DFT results

formula & space group & case & method & calculated band gap E_g [eV] \\
\hline
Y2In2GaN5 & R-3m, no. 166 & cell parameters taken from Sc2In2GaN5 & TPSS & 1.60 \\